Computed values

We ran HSE06 hybrid DFT on an O vacancy–H complex near the amorphous Al2O3/bixbyite In2O3(001) interface (5.2 Å into the a-Al2O3 from interface 1) (remark: one site in one model; a nearby site is lower; a lower state of another sort isn't counted; a lower structure may be missing; the passivant doesn't stay bonded at the defect; binding against interstitial H probably comes from the glass's unlike sites, not an attraction; includes a wider rearrangement of the stack; not checked against measurements) and found that its binding energy (positive if bound) relative to interstitial H 4.9 Å into the amorphous Al2O3 (Fermi level at mid-gap of bixbyite In2O3) is 3.27 eV.